r2SCAN-D4//ωB97X-D3(BJ) predicts that the electron-impact fragmentation of CoH(CO)2 gas into the cation Co(CO)2⁺ and the atomic anion H⁻ (remark: not checked against measurements) has a thermochemical onset at 0 K of 8.85 eV.